| crystal | space group | theory | result |
|---|---|---|---|
| GeSF2 | Pnna | r²SCAN+rVV10 | electrons per atom (filled shells, F 2p) 5.5; band centre from the valence band top (filled shells, F 2p) -4.06 eV |
| SrBiCoRuO6 | Pc | r²SCAN | mean spins with what they induce (Co) 2.97 μB; mean spins with what they induce (Ru) 2.79 μB |
| Co3Ru | I4/mmm | r²SCAN | mean Bader charge (Co) 0.12 e; mean Bader charge (Ru) -0.37 e |
| Ca2Pt6Sb | C2/m | r²SCAN | resistivity times mean free path along worst axis 20.1 ×10⁻¹⁶ Ω m² |